Simulation summary

At the r2SCAN+rVV10 level, the potassium radium phosphide KRaP (Pnma, No. 62) shows an electric field gradient (EFG) Vzz at phosphorus nuclei of 1.33 ×10²¹ V/m² and an asymmetry parameter of the electric field gradient at P of 0.77.
At the DFT (r2SCAN) level, the potassium barium ruthenium oxide K2BaRuO4 (I-4m2, No. 119) shows an electric field gradient (EFG) Vzz at barium nuclei of 1.70 ×10²¹ V/m², an asymmetry parameter of the electric field gradient at Ba of 0.00, an absolute value of eQV_zz/h at the barium nucleus of 9.72 MHz, a maximum barium nuclear quadrupole resonance (NQR) frequency of 4.86 MHz, an electric field gradient (EFG) Vzz at ruthenium nuclei of 1.23 ×10²¹ V/m² and an asymmetry parameter of the electric field gradient at Ru of 0.00.